{"compound": "Al4Sb3As", "space_group": "P-43m", "system": "Cl on Sb's site, an ordered alloy", "method": "HSE06", "highest stable defect charge state [e]": 2, "q_min (lowest stable charge state) [e]": 0.00}
{"compound": "TS2 (aqueous Ti–O cleavage by HF2⁻, Ti(OH)3-OTi(OH)3 cluster model of TiO2)", "system": "no further explicit waters, etchant at 1 mol/L, a path on which the metal first binds the new group; at this point: Ti-F forms", "method": "B3LYP-D4/C-PCM", "titanium–oxygen separation along the bond to the leaving group [Å]": 1.815, "imaginary frequency magnitude [cm⁻¹]": 143, "d(Ti–F) of the forming bond [Å]": 2.714, "attack angle relative to the bond to the leaving group [degrees]": 84}
{"compound": "amorphous ZrF4", "system": "reaction Zr* + 4 F* + 2 CO(g) → Zr vacancy + ZrF4(CO)2(g) at a top Zr atom (originally bonded to 6 F), 1.39 nm² cell", "method": "ωB97M-V//r2SCAN+rVV10", "remark": "not checked against measurements; one site of one small amorphous model", "overall ΔE per removed atom [eV]": 2.43}
{"compound": "reaction CN* → C* + N* on Al/Co-terminated CoAl(110) precovered with 6.6 AlCl per nm²", "system": "slab cell with a surface area of 0.91 nm²", "method": "r2SCAN+rVV10//rev-vdW-DF2", "remark": "not checked against measurements; an adsorbed state may be short-lived; the slab's lower magnetic state isn't used", "reaction energy E_rxn, non-interacting separate adsorbates [eV]": 0.33}
{"compound": "praseodymium-doped tetragonal HfO2 (space group P42/nmc) with Pr on 18.8% of its cation sites and compensating vacancies on 4.69% of its O sites", "system": "stress-free, Hf26Pr6O61 SQS supercell, one configuration", "method": "HSE06", "remark": "not checked against measurements; the tetragonal cell is distorted, and is tetragonal only on average; nearer to cubic than to tetragonal", "ε_∞ (mean)": 4.33}
{"compound": "surface step SiBr3CH3* → SiBr3* + CH3* on silicon/titanium-terminated C54-TiSi2(131), cell axes a < b < c", "method": "optB88-vdW//rev-vdW-DF2", "remark": "the same calculation in rev-vdW-DF2 missed its lab check; only an estimate, as no saddle converged; further bonds break past the saddle", "activation energy from the adsorbed reactant [eV]": 0.56, "E_TS − E(gas-phase reactant) [eV]": -0.70}
{"compound": "outdiffusion of atomic nitrogen at the cobalt/silicon-terminated CoSi(100) surface", "system": "θ_N = 1.3 nm⁻², IS: lowest subsurface minimum at depth ≤ 2.15 Å, FS: lowest on-surface minimum", "method": "r2SCAN+rVV10 + harmonic transition-state theory on rescaled rev-vdW-DF2 geometries and vibrations", "remark": "not checked against measurements; the slab may have a lower magnetic state", "decadic logarithm of the 200 °C rate coefficient in s⁻¹": 5.3, "decadic logarithm of the 300 °C rate coefficient in s⁻¹": 6.7, "decadic logarithm of the 400 °C rate coefficient in s⁻¹": 7.6}
{"compound": "amorphous phase of In-Ga-Zn-O with 3:1:2 cation stoichiometry", "system": "O atom (bonded to 2 In and 1 Zn; 2.70 Å from the defect) at an O vacancy (charge +2; the missing O was bonded to 1 In, 1 Ga and 1 Zn; nearest metals Zn at 1.8 Å, Ga at 2.0 Å, In at 2.6 Å, In at 3.3 Å and In at 3.4 Å)", "method": "r²SCAN", "remark": "such values missed their lab check; a learned potential made the glass; the structure isn't a minimum in HSE06", "C_Q (e²qQ/h) of ¹⁷O [MHz]": 5.24, "asymmetry parameter η of the electric field gradient tensor": 0.14}
{"compound": "ordinary Si-Si bond with 2 additional hydrogen atoms close to the interface between SiO2 and Si0.75Ge0.25(001) coherently strained to Si", "system": "z = 1.6 Å into Si0.75Ge0.25, with z = 0 at interface 1", "method": "TASK", "remark": "one site in one model; one charge is only metastable; the defect moves or rebonds away from this site; its depth differs with its charge; the same calculation in HSE06 missed its lab check", "thermodynamic charge-state transition energy (+2/+1) from the valence band top of Si0.75Ge0.25 [eV]": -1.24}
{"compound": "Ta2O5 in non-crystalline form", "system": "reaction Ta-O + HCl → Ta-Cl + H-O of one molecule with one Ta-O bond, reacted configuration for one typical 1.87 Å bond, starting first shell of attacked Ta: 6 O, of departing O: 2 Ta, starting angle at O 135°", "method": "r2SCAN+rVV10", "remark": "a learned potential made the glass; other bonds change too; the molecule splits at another bond first; the attacked bond doesn't fully break", "Ta–O distance (attacked atom to leaving atom) [Å]": 2.04, "distance between the attacked Ta and the Cl of the molecule [Å]": 2.63, "distance between the attacking molecule's chlorine and the transferring hydrogen [Å]": 2.41, "separation between the departing oxygen and the hydrogen being transferred [Å]": 1.00}
{"compound": "Si(111), with one F on each top Si atom", "system": "etch step (*Si)3Si• + PF5(g) → (*Si)3SiF + PF4(g) (the dangling bond taking F from PF5), 1.15 nm² cell", "method": "rev-vdW-DF2//r2SCAN+rVV10", "remark": "not checked against measurements", "product desorption energy [eV]": 0.15}
{"compound": "germanium and cerium co-doped ZrO2, monoclinic P21/c polymorph, 3.12% and 3.12% of cation sites respectively", "system": "stress-free, Zr30GeCeO64 SQS supercell, one configuration", "method": "r2SCAN+rVV10", "effective number of nearest neighbors of Ge": 5.6, "average first-shell bond length of Ge [Å]": 1.929, "effective number of nearest neighbors of Zr": 6.6, "average first-shell bond length of Zr [Å]": 2.139, "effective number of nearest neighbors of Ce": 6.6, "average first-shell bond length of Ce [Å]": 2.245}